Computed values

Mn on a Si site at the Si-terminated CoSi2(111)/N-terminated wurtzite AlN(000-1) coincidence interface, one solute atom per 1.10 nm², matched at 9:13 surface cells, rotated by 13.9°, AlN strained by 0.7% and 0.7% / DFT (r2SCAN) (remark: this method missed its lab check; an idealized interface, with no sites tried inside the AlN; the conductor would break within itself first) / Rice-Wang change in work of separation per solute atom, solute on the CoSi2 fracture surface (negative if embrittling): 0.44 eV / solute-induced change in the work of separation per unit area, with the solute left on the CoSi2 fracture surface: 0.06 J m⁻²
O at the coincidence boundary between Cu (111) and W (110), one solute atom per 1.11 nm², matched at 10:8 surface cells, rotated by 5.3°, W strained by -0.3% and -2.3% / RPBE (remark: the same calculation in r2SCAN missed its lab check; an idealized interface, with no sites tried inside the W; the conductor would break within itself first) / Rice-Wang change in work of separation per solute atom, solute on the W fracture surface (negative if embrittling): -2.67 eV
Ge impurity at the Σ9 (221)[1-10] symmetric tilt grain boundary in body-centered cubic Mo, one solute atom per 0.89 nm² / DFT (PBEsol) (remark: only its sign in r2SCAN was checked against measurements) / Δ(2γ_int) per solute atom in the Rice-Wang model, solute at its most stable site on either fracture surface (negative = embrittling): -0.97 eV
Mn at the coincidence interface of Ir(111) with N-terminated wurtzite AlN(000-1), one solute atom per 0.77 nm², matched at 4:3 surface cells, rotated by 30°, AlN strained by 1% and 1% / DFT (r2SCAN) (remark: this method missed its lab check; an idealized interface, with no sites tried inside the AlN; the fracture surfaces are metastable; includes a transfer of charge that parted faces wouldn't have) / Rice-Wang change in work of separation per solute atom, solute on the AlN fracture surface (negative if embrittling): -0.91 eV / solute-induced change in the work of separation per unit area, with the solute left on the AlN fracture surface: -0.19 J m⁻²
B in an interstitial site at the commensurate B20 CoSi(001)/TiN(111) interface with N termination on the TiN side, one solute atom per 1.15 nm², matched at 6:15 surface cells, rotated by 0°, TiN strained by 1.5% and -2.4% / DFT (PBEsol) (remark: the same calculation in r2SCAN missed its lab check; an idealized interface, with no sites tried inside the TiN; the interface was relaxed in a higher electronic state) / Rice-Wang change in work of separation per solute atom, solute on the CoSi fracture surface (negative if embrittling): 1.35 eV
Zn at the Σ5 (001) twist grain boundary in fcc Ir, one solute atom per 0.74 nm² / DFT (PBEsol) (remark: only its sign in r2SCAN was checked against measurements) / Rice-Wang change in cleavage work per impurity atom (negative when embrittling), impurity left in place on cleavage: -0.57 eV
Zr at the (11-21)[1-100] symmetric tilt grain boundary in hcp Ru, one solute atom per 0.84 nm² / RPBE (remark: only its sign in r2SCAN was checked against measurements) / Rice-Wang change in cleavage work per impurity atom (negative when embrittling), impurity left in place on cleavage: -0.81 eV
Nb segregant at the Σ11 (113)[1-10] STGB in fcc Cu, one solute atom per 0.85 nm² / RPBE (remark: only its sign in r2SCAN was checked against measurements) / Δ(2γ_int) per solute atom in the Rice-Wang model, solute at its most stable site on either fracture surface (negative = embrittling): -0.04 eV
W-site Ni at the commensurate tetragonal WSi2(110)/TiN(111) heterointerface, Ti-terminated on the TiN side, one solute atom per 0.71 nm², matched at 4:9 surface cells, rotated by 0.2°, TiN strained by 1.2% and 0.4% / RPBE (remark: the same calculation in r2SCAN missed its lab check; an idealized interface, with no sites tried inside the TiN; the conductor would break within itself first) / Rice-Wang change in work of separation per solute atom, solute on the TiN fracture surface (negative if embrittling): 1.42 eV
Ti substituted on the Co sublattice at the Si-terminated CoSi2(111) ‖ Si-terminated 3C-SiC(111) coincidence interface, one solute atom per 1.10 nm², matched at 9:13 surface cells, rotated by 13.9°, SiC strained by 1.5% and 1.5% / DFT (PBEsol) (remark: the same calculation in r2SCAN missed its lab check; an idealized interface, with no sites tried inside the SiC; may depend strongly on the coverage; includes a transfer of charge that parted faces wouldn't have) / Rice-Wang change in work of separation per solute atom, solute on the SiC fracture surface (negative if embrittling): 0.89 eV
Co substituting for Si at the Σ5 (210)[001] symmetric tilt grain boundary in fluorite NiSi2, one solute atom per 1.30 nm² / DFT (r2SCAN) (remark: not checked against measurements; the fracture surfaces are metastable; the cut leaves faces that lie above the crystal's plain ones) / Δ(2γ_int) per solute atom in the Rice-Wang model, solute at its most stable site on either fracture surface (negative = embrittling): 0.47 eV / work of separation with solute minus that without, per area (solute at the most stable site of either fracture surface): 0.06 J m⁻² / free-surface segregation energy ΔE_seg^FS in NiSi2, relative to the solute on a substitutional bulk site, for the most stable site on either fracture surface (negative = segregation favored): 0.02 eV
O substituting for N at the Σ13 (510)[001] symmetric tilt grain boundary in rock-salt TiN, one solute atom per 0.91 nm² / RPBE (remark: not checked against measurements) / Rice-Wang change in cleavage work per impurity atom (negative when embrittling), impurity left in place on cleavage: 0.11 eV
phosphorus on Al sites in the Al3Sc(111) / Ti-terminated TiN(111) coincidence interface, one solute atom per 0.87 nm², matched at 1:4 surface cells, rotated by 0°, TiN strained by -3.4% and -3.4% / DFT (PBEsol) (remark: the same calculation in r2SCAN missed its lab check; an idealized interface, with no sites tried inside the TiN; the conductor would break within itself first) / Rice-Wang change in work of separation per solute atom, solute on the Al3Sc fracture surface (negative if embrittling): -0.47 eV
Mn_Si at the (114)[1-10] symmetric tilt grain boundary in C11b MoSi2, one solute atom per 0.81 nm² / RPBE (remark: not checked against measurements; the fracture surfaces are metastable) / Δ(2γ_int) per solute atom in the Rice-Wang model, solute at its most stable site on either fracture surface (negative = embrittling): 1.01 eV
Ru at the Rh(111)/3C-SiC(111) coincidence interface with Si-terminated SiC, one solute atom per 0.75 nm², matched at 4:3 surface cells, rotated by 30°, SiC strained by 0.7% and 0.7% / DFT (PBEsol) (remark: the same calculation in r2SCAN missed its lab check; an idealized interface, with no sites tried inside the SiC; the conductor would break within itself first; includes a transfer of charge that parted faces wouldn't have) / Rice-Wang change in work of separation per solute atom, solute on the SiC fracture surface (negative if embrittling): 0.16 eV
Al impurity at the Σ9 (114)[1-10] symmetric tilt grain boundary in body-centered cubic W, one solute atom per 0.85 nm² / DFT (r2SCAN) (remark: only its sign was checked against measurements) / Δ(2γ_int) per solute atom in the Rice-Wang model, solute at its most stable site on either fracture surface (negative = embrittling): -1.33 eV / work of separation with solute minus that without, per area (solute at the most stable site of either fracture surface): -0.25 J m⁻²